Simulation summary

The Al-Al pair (Al_{Ga}–Al_{Ga}) in beta-gallium(III) oxide in C2/m, monoclinic (charge 0, on the Ga site with 6 O at 1.94 to 2.08 Å, atom: O with 2 Ga at 1.87 to 2.09 Å and 2 Al at 1.95 to 2.01 Å, 2.0 Å from the defect) was studied in r²SCAN, where its net Bader charge on O in the ground state equals -1.47 e and its shift in the QTAIM atomic charge of O from its value in the defect-free crystal equals -0.16 e.